Calculated properties

Within EAM (force field), Al₆Au₅Ag₃ (space group Amm2, #38) is found to have a highest Γ-point phonon frequency of the simulation cell of 235.4 cm-1 and a ΔE_mix vs. I4/mmm Au₄Al₃ and I4/mmm Ag₄Al₃ of 0.170 meV per atom.

A (001)-oriented film of TiPSe (thickness ≈ 12 Å, indices referred to the ordered cell) was studied in LDA, where its average DOS within approximately ±0.2 eV of the Fermi level equals 0.455 states/eV per atom.

The (11-20) surface of ordered ZnS₀.₂₅Se₀.₅Te₀.₂₅ (space group R3m, #160) (film 8.0 angstroms in thickness) was studied in HSE, where its electron affinity equals 3.35 eV.

Within optB86b-vdW, a neutral O interstitial in YInAl2N4 (space group I-4) (40-atom cell, from the pure elements) (remark: doubtful: it includes the strain energy of another functional's geometry) is found to have a formation energy E_f of -0.38 eV.

Within BEEF-vdW, bcc Au is found to have an average DOS within approximately ±0.4 eV of the Fermi level of 0.279 states/eV per atom.

The (110) surface of AgNi₂Si (space group P4/mmm, #123) (film 9.7 angstroms in thickness) was studied in SCAN+rVV10, where its average DOS within approximately ±0.2 eV of the Fermi level equals 0.378 states/eV per atom.

A V_N× center (next to 6 Mo) in Mo₆Ti₂CN₃ (space group C2, #5) (36 atoms per supercell) was studied in GGA-PBEsol, where its average DOS within approximately ±0.4 eV of the Fermi level equals 0.536 states/eV per atom.

Within HISS, ordered Cd₀.₇₅Zn₀.₂₅S (space group Cc, #9) is found to have a calculated largest energy gap near the Fermi level of 2.748 eV and a calculated energy gap between occupied and unoccupied states of 2.748 eV.

Within r²SCAN, a Ge_Ga center (site 3 of 5) in Al₃Ga₅N₇P (space group P3m1, #156) (site fraction 1/15) is found to have an a of 3.243 Å, a lattice constant c of 21.28 Å, an average nearest-neighbor distance at the 4-coordinate dopant site of 1.918 Å and a lattice volume change on a per-atom basis of 0.692 %.

A Mg_Sc× center (site 1 of 2) in Sc₆Mg₃O (space group R-3m, #166) (40-atom simulation cell, with respect to the elemental phases) was studied in HSE (remark: doubtful: it includes the strain energy of another functional's geometry), where its formation energy E_f equals 0.49 eV.

Within r²SCAN, RhPS (space group P2₁3, #198) is found to have a strong-absorption edge at α = 10 × 10⁴ cm⁻¹ of 2.064 eV, a reflectance R at λ = 589 nm of 50.71 %, an index of refraction at 589 nm of 5.864, an index of refraction at 193 nm of 1.702 and an extinction coefficient k at 193 nm of 2.273.

The (10-10) surface of Sn₃PtIr₂La₃ (space group P-62m, #189) (film 13.0 angstroms in thickness) was studied in r²SCAN, where its average DOS within approximately ±0.2 eV of the Fermi level equals 0.525 states/eV per atom.

Within r²SCAN+D3(BJ), a Taᵢ× center in ordered HfTaSe₃.₅Te₀.₅ (space group Pm, #6) (24 atoms per supercell) is found to have an average DOS within approximately ±0.4 eV of the Fermi level of 0.331 states/eV per atom.

Within vdW-DF-C09, AlAuNb (space group P6₃/mmc, #194) is found to have an average DOS within approximately ±0.4 eV of the Fermi level of 0.739 states/eV per atom.

Within GGA-PBEsol, the (10-10) surface of Ga₂Pd₄ScMg (space group R-3m, #166) (film 5.1 angstroms in thickness) is found to have a surface energy of 1.38 J/m^2.

WSiC₂ (space group R3m, #160) was studied in r²SCAN, where its atomic volume equals 11.6 Å^3/atom.